First-principles data

At the r²SCAN with independent particles and HSE06's gap, where absorption reaches 1 per μm level, MgCsH3 [No. 166] (remark: by direct transitions alone, 0.76 eV above the indirect gap) shows an absorption onset (α = 1 μm⁻¹) of 4.44 eV.
At the r²SCAN+rVV10 with independent particles and HSE06's gap, where absorption reaches 1 per μm level, HgAg2SiSe2S2 [No. 5] (remark: by direct transitions alone, 0.20 eV above the indirect gap) shows an absorption onset (α = 1 μm⁻¹) of 1.60 eV.
At the r²SCAN with independent particles and HSE06's gap, where absorption reaches 1 per μm level, HfZr2N4 [Cmcm] (remark: by direct transitions alone, 0.80 eV above the indirect gap) shows an absorption onset (α = 1 μm⁻¹) of 1.52 eV.
At the r²SCAN with independent particles and HSE06's gap, where absorption reaches 1 per μm level, Aurivillius-phase SBTi [No. 36] (remark: by direct transitions alone, 0.21 eV above the indirect gap) shows an absorption onset (α = 1 μm⁻¹) of 4.35 eV.